First-principles data

HSE06 on r2SCAN geometries predicts that a Zn atom (bonded to 4 O; to 5 O without the defect; 2.41 Å from the defect) at an O vacancy (charge +2; the missing O was bonded to 3 In and 2 Zn; nearest metals Zn at 2.2 Å, In at 2.4 Å, In at 2.4 Å, Zn at 2.4 Å and In at 2.6 Å) in non-crystalline In-Zn oxide of metal composition In:Zn = 1:2 (remark: such values missed their lab check; a learned potential made the glass) has a quadrupole coupling C_Q of ⁶⁷Zn of 20.5 MHz.